DFT results

Formula, Space group, Theory, Result
Ge3 Ta2 Zr1, P21/c, r²SCAN, enthalpy of formation -0.48 eV per atom
Mg1 O4 Tl2, Fd-3m, HSE, calculated bandgap energy 1.70 eV